{"compound": "polar o-HfO2 co-doped on the cation sublattice with Si (3.12%) and Ce (3.12%)", "system": "zero stress, single Hf30SiCeO64 SQS, single domain, axis 1 ∥ long axis, axis 3 ∥ P (fluorite reference)", "method": "PBEsol", "remark": "not checked against measurements", "piezoelectric constant d33,f of a clamped film (along c) [pm/V]": -3.93}